Simulation summary

Within r2SCAN, an upper bound, γ-Sr3WO6 is found to have an energy gain from the polar distortion of 1.2 meV per atom and a polarisation switching energy barrier Eb of 18.8 meV per atom.
Within r2SCAN, an upper bound, Mg5Mo6O15 (I-4m2) is found to have an energy gain from the polar distortion of 0.0 meV per atom and a polarisation switching energy barrier Eb of 0.0 meV per atom.